According to r²SCAN, a metal with a share of the trapped electrons at an O vacancy holding one H (charge -1; with two electrons trapped on metals) in amorphous InGaZnO4 (remark: such values missed their lab check; a learned potential made the glass; some sites may ionize in a larger cell; some sites aren't minima in HSE06; some sites include a lasting rearrangement of the glass; most sites are probably less stable than at charge +1) has a mean absolute ⁷¹Ga NQCC (C_Q) across 25 sites where that atom is Ga of 20.7 MHz, a minimum absolute ⁷¹Ga quadrupolar coupling constant C_Q among 25 sites where that atom is Ga of 10.5 MHz, a maximum absolute ⁷¹Ga quadrupolar coupling constant C_Q among 25 sites where that atom is Ga of 40.4 MHz and a 1σ spread in the absolute ⁷¹Ga quadrupole coupling constant C_Q across 25 sites where the atom is Ga of 7.2 MHz.

According to LAK on r2SCAN geometries, the nearest metal to an H on metal at an O vacancy holding two H (charge 0) in amorphous oxide of Ga and Zn in the atomic ratio 5:1 (remark: such values missed their lab check; a learned potential made the glass) has a mean absolute ⁷¹Ga NQCC (C_Q) across 4 sites where that atom is Ga of 17.6 MHz, a minimum absolute ⁷¹Ga quadrupolar coupling constant C_Q among 4 sites where that atom is Ga of 11.2 MHz, a maximum absolute ⁷¹Ga quadrupolar coupling constant C_Q among 4 sites where that atom is Ga of 26.0 MHz and a 1σ spread in the absolute ⁷¹Ga quadrupole coupling constant C_Q across 4 sites where the atom is Ga of 6.4 MHz.

At the r²SCAN level, a metal with a share of the trapped electrons at an O vacancy (charge 0) in amorphous oxide with a metal composition of In:Ga:Zn = 2:1:1 (remark: such values missed their lab check; a learned potential made the glass; some sites may ionize in a larger cell) shows a maximum absolute ⁷¹Ga quadrupolar coupling constant C_Q among 16 sites where that atom is Ga of 31.3 MHz and a 1σ spread in the absolute ⁷¹Ga quadrupole coupling constant C_Q across 16 sites where the atom is Ga of 5.4 MHz.

According to r²SCAN, the nearest metal to an H on metal at an O vacancy holding one H (charge -1; with two electrons trapped on metals) in amorphous oxide with a metal composition of In:Ga:Zn = 4:2:3 (remark: such values missed their lab check; a learned potential made the glass; some sites may ionize in a larger cell; some sites include a lasting rearrangement of the glass; most sites are probably less stable than at charge +1) has a mean absolute ⁷¹Ga NQCC (C_Q) across 5 sites where that atom is Ga of 21.3 MHz, a minimum absolute ⁷¹Ga quadrupolar coupling constant C_Q among 5 sites where that atom is Ga of 15.9 MHz, a maximum absolute ⁷¹Ga quadrupolar coupling constant C_Q among 5 sites where that atom is Ga of 25.9 MHz and a 1σ spread in the absolute ⁷¹Ga quadrupole coupling constant C_Q across 5 sites where the atom is Ga of 4.4 MHz.

At the r²SCAN level, the metal atom (of those within 4 Å) whose 1s level changes most at interstitial H (charge +1) in amorphous oxide with a metal composition of In:Ga:Zn = 1:4:1 (remark: such values missed their lab check; a learned potential made the glass; some sites include a lasting rearrangement of the glass) shows a mean absolute ⁷¹Ga NQCC (C_Q) across 7 sites where that atom is Ga of 19.0 MHz, a minimum absolute ⁷¹Ga quadrupolar coupling constant C_Q among 7 sites where that atom is Ga of 10.4 MHz, a maximum absolute ⁷¹Ga quadrupolar coupling constant C_Q among 7 sites where that atom is Ga of 26.6 MHz and a 1σ spread in the absolute ⁷¹Ga quadrupole coupling constant C_Q across 7 sites where the atom is Ga of 5.2 MHz.

According to r²SCAN, a metal with a share of the trapped electrons at interstitial H (charge -1; with two electrons trapped on metals) in amorphous In-Ga-Zn oxide (In:Ga:Zn = 1:3:6) (remark: such values missed their lab check; a learned potential made the glass; some sites include a lasting rearrangement of the glass; most sites are probably less stable than at charge +1) has a mean absolute ⁷¹Ga NQCC (C_Q) across 5 sites where that atom is Ga of 21.0 MHz, a minimum absolute ⁷¹Ga quadrupolar coupling constant C_Q among 5 sites where that atom is Ga of 17.1 MHz, a maximum absolute ⁷¹Ga quadrupolar coupling constant C_Q among 5 sites where that atom is Ga of 24.3 MHz and a 1σ spread in the absolute ⁷¹Ga quadrupole coupling constant C_Q across 5 sites where the atom is Ga of 3.0 MHz.

According to r²SCAN, the nearest metal to an H on metal at interstitial H (charge -1) in amorphous oxide with a metal composition of In:Ga:Zn = 1:1:2 (remark: such values missed their lab check; a learned potential made the glass; some sites include a lasting rearrangement of the glass; most sites probably have a lower form) has a mean absolute ⁷¹Ga NQCC (C_Q) across 5 sites where that atom is Ga of 17.1 MHz, a minimum absolute ⁷¹Ga quadrupolar coupling constant C_Q among 5 sites where that atom is Ga of 16.0 MHz, a maximum absolute ⁷¹Ga quadrupolar coupling constant C_Q among 5 sites where that atom is Ga of 19.6 MHz and a 1σ spread in the absolute ⁷¹Ga quadrupole coupling constant C_Q across 5 sites where the atom is Ga of 1.5 MHz.

At the HSE06 on r2SCAN geometries level, the nearest metal to an H on metal at interstitial H (charge -1) in amorphous oxide with a metal composition of In:Ga:Zn = 2:3:1 (remark: such values missed their lab check; a learned potential made the glass; most sites include a lasting rearrangement of the glass; most sites probably have a lower form) shows a mean absolute ⁷¹Ga NQCC (C_Q) across 4 sites where that atom is Ga of 17.2 MHz, a minimum absolute ⁷¹Ga quadrupolar coupling constant C_Q among 4 sites where that atom is Ga of 10.2 MHz, a maximum absolute ⁷¹Ga quadrupolar coupling constant C_Q among 4 sites where that atom is Ga of 26.9 MHz and a 1σ spread in the absolute ⁷¹Ga quadrupole coupling constant C_Q across 4 sites where the atom is Ga of 7.5 MHz.

According to r²SCAN, the metal atom (of those within 4 Å) whose 1s level changes most at an O vacancy (charge +2) in amorphous oxide of In and Ga in the atomic ratio 3:1 (remark: such values missed their lab check; a learned potential made the glass; some sites include a lasting rearrangement of the glass) has a mean absolute ⁷¹Ga NQCC (C_Q) across 4 sites where that atom is Ga of 22.2 MHz, a minimum absolute ⁷¹Ga quadrupolar coupling constant C_Q among 4 sites where that atom is Ga of 10.4 MHz, a maximum absolute ⁷¹Ga quadrupolar coupling constant C_Q among 4 sites where that atom is Ga of 30.3 MHz and a 1σ spread in the absolute ⁷¹Ga quadrupole coupling constant C_Q across 4 sites where the atom is Ga of 9.3 MHz.

At the r²SCAN level, the nearest metal to an H on metal at interstitial H (charge -1) in amorphous oxide with a metal composition of In:Ga:Zn = 2:2:1 (remark: such values missed their lab check; a learned potential made the glass; some sites include a lasting rearrangement of the glass; most sites probably have a lower form) shows a maximum absolute ⁷¹Ga quadrupolar coupling constant C_Q among 10 sites where that atom is Ga of 29.2 MHz, a 1σ spread in the absolute ⁷¹Ga quadrupole coupling constant C_Q across 10 sites where the atom is Ga of 6.0 MHz, a size of the quadrupole coupling C_Q of ⁷¹Ga (mean over the 3 sites where it's bonded to 3 O and 1 H) of 19.7 MHz and a size of the quadrupole coupling C_Q of ⁷¹Ga (mean over the 6 sites where it's bonded to 4 O and 1 H) of 18.2 MHz.

At the LAK on r2SCAN geometries level, the metal atom (of those within 4 Å) whose 1s level changes most at interstitial H (charge +1) in amorphous In-Ga oxide (In:Ga = 1:1) (remark: such values missed their lab check; a learned potential made the glass; some sites include a lasting rearrangement of the glass) shows a mean absolute ⁷¹Ga NQCC (C_Q) across 6 sites where that atom is Ga of 16.9 MHz, a minimum absolute ⁷¹Ga quadrupolar coupling constant C_Q among 6 sites where that atom is Ga of 7.1 MHz, a maximum absolute ⁷¹Ga quadrupolar coupling constant C_Q among 6 sites where that atom is Ga of 30.0 MHz and a 1σ spread in the absolute ⁷¹Ga quadrupole coupling constant C_Q across 6 sites where the atom is Ga of 8.9 MHz.

According to r²SCAN, the metal atom (of those within 4 Å) whose 1s level changes most at an O vacancy (charge +2) in amorphous oxide with a metal composition of In:Ga:Zn = 1:2:1 (remark: such values missed their lab check; a learned potential made the glass; some sites include a lasting rearrangement of the glass) has a maximum absolute ⁷¹Ga quadrupolar coupling constant C_Q among 7 sites where that atom is Ga of 51.5 MHz and a 1σ spread in the absolute ⁷¹Ga quadrupole coupling constant C_Q across 7 sites where the atom is Ga of 15.4 MHz.

At the LAK on r2SCAN geometries level, the nearest metal to an H on metal at an O vacancy holding one H (charge +1) in amorphous oxide with a metal composition of In:Ga:Zn = 5:1:3 (remark: such values missed their lab check; a learned potential made the glass) shows a mean absolute ⁷¹Ga NQCC (C_Q) across 4 sites where that atom is Ga of 17.0 MHz, a minimum absolute ⁷¹Ga quadrupolar coupling constant C_Q among 4 sites where that atom is Ga of 6.7 MHz, a maximum absolute ⁷¹Ga quadrupolar coupling constant C_Q among 4 sites where that atom is Ga of 22.1 MHz and a 1σ spread in the absolute ⁷¹Ga quadrupole coupling constant C_Q across 4 sites where the atom is Ga of 7.0 MHz.

At the r²SCAN level, a metal with a share of the trapped electrons at an O vacancy holding one H (charge -1; with two electrons trapped on metals) in amorphous oxide with a metal composition of In:Ga:Zn = 2:1:2 (remark: such values missed their lab check; a learned potential made the glass; most sites may ionize in a larger cell; some sites aren't minima in HSE06; some sites include a lasting rearrangement of the glass; most sites are probably less stable than at charge +1) shows a mean absolute ⁷¹Ga NQCC (C_Q) across 5 sites where that atom is Ga of 22.9 MHz, a minimum absolute ⁷¹Ga quadrupolar coupling constant C_Q among 5 sites where that atom is Ga of 15.3 MHz, a maximum absolute ⁷¹Ga quadrupolar coupling constant C_Q among 5 sites where that atom is Ga of 28.5 MHz and a 1σ spread in the absolute ⁷¹Ga quadrupole coupling constant C_Q across 5 sites where the atom is Ga of 5.4 MHz.

According to LAK on r2SCAN geometries, the nearest metal to an H on metal at an O vacancy holding one H (charge -1; with two electrons trapped on metals) in amorphous oxide of In and Ga in the atomic ratio 1:2 (remark: such values missed their lab check; a learned potential made the glass; some sites may ionize in a larger cell; most sites are probably less stable than at charge +1) has a mean absolute ⁷¹Ga NQCC (C_Q) across 4 sites where that atom is Ga of 23.5 MHz, a minimum absolute ⁷¹Ga quadrupolar coupling constant C_Q among 4 sites where that atom is Ga of 14.0 MHz, a maximum absolute ⁷¹Ga quadrupolar coupling constant C_Q among 4 sites where that atom is Ga of 36.1 MHz and a 1σ spread in the absolute ⁷¹Ga quadrupole coupling constant C_Q across 4 sites where the atom is Ga of 9.3 MHz.

At the LAK on r2SCAN geometries level, the metal atom (of those within 4 Å) whose 1s level changes most at an O vacancy (charge +2) in amorphous oxide with a metal composition of In:Ga:Zn = 1:3:2 (remark: such values missed their lab check; a learned potential made the glass; some sites include a lasting rearrangement of the glass) shows a mean absolute ⁷¹Ga NQCC (C_Q) across 7 sites where that atom is Ga of 36.2 MHz, a minimum absolute ⁷¹Ga quadrupolar coupling constant C_Q among 7 sites where that atom is Ga of 18.7 MHz, a maximum absolute ⁷¹Ga quadrupolar coupling constant C_Q among 7 sites where that atom is Ga of 63.5 MHz and a 1σ spread in the absolute ⁷¹Ga quadrupole coupling constant C_Q across 7 sites where the atom is Ga of 17.1 MHz.

At the HSE06 on r2SCAN geometries level, a metal with a share of the trapped electrons at an O vacancy holding one H (charge -1; with two electrons trapped on metals) in amorphous Ga-Zn oxide (Ga:Zn = 1:1) (remark: such values missed their lab check; a learned potential made the glass; most sites are probably less stable than at charge +1) shows a maximum absolute ⁷¹Ga quadrupolar coupling constant C_Q among 8 sites where that atom is Ga of 30.2 MHz and a 1σ spread in the absolute ⁷¹Ga quadrupole coupling constant C_Q across 8 sites where the atom is Ga of 4.9 MHz.

According to r²SCAN, a metal with a share of the trapped electrons at interstitial H (charge -1; with two electrons trapped on metals) in amorphous Ga2O3 (remark: such values missed their lab check; a learned potential made the glass; most sites include a lasting rearrangement of the glass; most sites are probably less stable than at charge +1) has a mean absolute ⁷¹Ga NQCC (C_Q) across 29 sites where that atom is Ga of 26.4 MHz, a minimum absolute ⁷¹Ga quadrupolar coupling constant C_Q among 29 sites where that atom is Ga of 12.0 MHz, a maximum absolute ⁷¹Ga quadrupolar coupling constant C_Q among 29 sites where that atom is Ga of 46.9 MHz, a 1σ spread in the absolute ⁷¹Ga quadrupole coupling constant C_Q across 29 sites where the atom is Ga of 7.7 MHz, a size of the quadrupole coupling C_Q of ⁷¹Ga (mean over the 20 sites where it's bonded to 3 O) of 27.0 MHz and a size of the quadrupole coupling C_Q of ⁷¹Ga (mean over the 8 sites where it's bonded to 4 O) of 22.4 MHz.

At the LAK on r2SCAN geometries level, the metal atom (of those within 4 Å) whose 1s level changes most at an O vacancy (charge +2) in amorphous In-Ga oxide (In:Ga = 1:5) (remark: such values missed their lab check; a learned potential made the glass; some sites include a lasting rearrangement of the glass) shows a mean absolute ⁷¹Ga NQCC (C_Q) across 6 sites where that atom is Ga of 22.5 MHz, a minimum absolute ⁷¹Ga quadrupolar coupling constant C_Q among 6 sites where that atom is Ga of 10.6 MHz, a maximum absolute ⁷¹Ga quadrupolar coupling constant C_Q among 6 sites where that atom is Ga of 34.5 MHz and a 1σ spread in the absolute ⁷¹Ga quadrupole coupling constant C_Q across 6 sites where the atom is Ga of 8.2 MHz.

At the r²SCAN level, the metal atom (of those within 4 Å) whose 1s level changes most at interstitial H (charge +1) in amorphous oxide with a metal composition of In:Ga:Zn = 3:2:1 (remark: such values missed their lab check; a learned potential made the glass) shows a mean absolute ⁷¹Ga NQCC (C_Q) across 4 sites where that atom is Ga of 19.2 MHz, a minimum absolute ⁷¹Ga quadrupolar coupling constant C_Q among 4 sites where that atom is Ga of 14.0 MHz, a maximum absolute ⁷¹Ga quadrupolar coupling constant C_Q among 4 sites where that atom is Ga of 28.8 MHz and a 1σ spread in the absolute ⁷¹Ga quadrupole coupling constant C_Q across 4 sites where the atom is Ga of 6.6 MHz.

At the HSE06 on r2SCAN geometries level, the nearest metal to an H on metal at an O vacancy holding one H (charge -1; with two electrons trapped on metals) in amorphous In-Ga-Zn oxide (In:Ga:Zn = 5:1:6) (remark: such values missed their lab check; a learned potential made the glass; most sites may ionize in a larger cell; some sites aren't minima in HSE06; some sites include a lasting rearrangement of the glass; most sites are probably less stable than at charge +1) shows a mean absolute ⁷¹Ga NQCC (C_Q) across 4 sites where that atom is Ga of 19.9 MHz, a minimum absolute ⁷¹Ga quadrupolar coupling constant C_Q among 4 sites where that atom is Ga of 15.6 MHz, a maximum absolute ⁷¹Ga quadrupolar coupling constant C_Q among 4 sites where that atom is Ga of 27.4 MHz and a 1σ spread in the absolute ⁷¹Ga quadrupole coupling constant C_Q across 4 sites where the atom is Ga of 5.1 MHz.